With r²SCAN with HSE06 band edges, we obtain for N_O in Al4BaO7 (Pnma) (Wyckoff position 8d at (0.19, 0.53, 0.15), chemical potential limit that minimizes the defect formation energy) a formation energy with Fermi level in mid gap of 1.74 eV.

With r2SCAN, we obtain for the (110) surface plane of B2 RhSc (RhSc-terminated, with RhSc beneath) a surface energy of 1.83 J/m2.